LuYO3 (P3m1) (on the lattice of LaLuO3) was studied in GGA-PBEsol, where its ⟨dNN⟩ equals 2.288 Å and its ⟨d⟩ from the Y site to its 7 NNs equals 2.414 Å.
NiSi (nickel monosilicide) (Pmmn) (+2.4% uniaxial strain along [010], other dimensions held) was studied in GGA-PBEsol, where its ⟨dNN⟩ equals 2.339 Å, its shortest Ni–neighbor distance in the first coordination shell equals 2.339 Å and its longest Ni bond length in the first coordination shell equals 2.674 Å.
An atomically thin sheet of CuGeO2 was studied in GGA-PBE, where its ⟨dNN⟩ equals 1.980 Å, its z_max − z_min of the atomic positions equals 1.380 Å, its a-axis lattice constant equals 3.779 Å and its ⟨d⟩ from the Ge site to its 4 NNs equals 2.140 Å.
Within GGA-PBEsol, vacancy-ordered double perovskite cesium hexachlorotellurate (Fm-3m) (+2% biaxial strain in the (001) plane, other dimensions held) is found to have a ⟨dNN⟩ of 2.808 Å, a shortest Cl–neighbor distance in the first coordination shell of 2.544 Å and a longest Cl bond length in the first coordination shell of 2.549 Å.
ordered CoGe0.25Si0.75 (R3) (+3% biaxial strain in the (10-10) plane, other dimensions held) was studied in GGA-PBEsol, where its ⟨dNN⟩ equals 2.332 Å, its shortest Si–neighbor distance in the first coordination shell equals 2.301 Å and its longest Si bond length in the first coordination shell equals 2.853 Å.
Ni3ISn2N (R3m) (-1.5% uniaxial strain along [1-100], other dimensions held) was studied in GGA-PBEsol, where its ⟨dNN⟩ equals 2.094 Å, its shortest Sn–neighbor distance in the first coordination shell equals 2.254 Å and its longest Sn bond length in the first coordination shell equals 2.715 Å.
GaInCu2O4 (P-3m1) (+2.4% biaxial strain in the (10-10) plane, other dimensions held) was studied in GGA-PBE, where its ⟨dNN⟩ equals 1.957 Å, its shortest O–neighbor distance in the first coordination shell equals 1.898 Å and its longest O bond length in the first coordination shell equals 2.125 Å.
Within GGA-PBEsol, Pd2BaSb2 (P4/mmm) (on the lattice of BaPd2As2) is found to have a ⟨dNN⟩ of 2.759 Å and a ⟨d⟩ from the Sb site to its 6 NNs of 2.682 Å.